Computed values

At the RPBE//r2SCAN+rVV10 level, the etch step (*Si)2(*SiCl)Si• + CH2F2(g) → (*Si)2(*SiCl)SiF + CH2F(g) (the dangling bond taking F from CH2F2) on (2×1)-reconstructed Si(100) surface with each dimer atom capped by a single Cl (1.18 nm² surface cell) (remark: r2SCAN+rVV10 missed its lab check on barriers; semilocal DFT tends to lower or remove radicals' barriers) shows an Ea (from the adsorbed state) of 0.77 eV, a ΔETS vs. isolated reactants of 0.85 eV, an E(TS) − E(adsorbed products) of 1.21 eV and an overall Ea (max. rise from any state to a later one, incl. desorption) of 0.85 eV.
At the RPBE//r2SCAN+rVV10 level, the etch step (*O)3SiF + H2O(g) → (*O)2SiF(OH) + *OH (H2O breaking the Si-O back bond) on amorphous SiO2 with 4.1 OH per nm² (at a site where one Si atom starts bonded to F at 1.59, O at 1.60, O at 1.63, O at 1.63 Å, 1.45 nm² cell) (remark: r2SCAN+rVV10 missed its lab check on barriers; one patch of a glass that a learned potential made; one site of one small amorphous model; the reference surface relaxed to a lower form; the surface is metastable, as it has a lower form) shows an Ea from the adsorbed state of 1.49 eV, a ΔETS (relative to the separated reactants) of 1.12 eV and an activation barrier in the reverse direction of 2.07 eV.